r²SCAN+rVV10 predicts that IrNi₅ (space group Cmmm, orthorhombic) has a net moment of 0.79 μB/atom. HSE06+D3(BJ) gives MgVI₄ (space group R3̄m, rhombohedral) (uniaxial strain ∥ [112̄0]: +2.4%) a net moment of 0.50 μB/atom.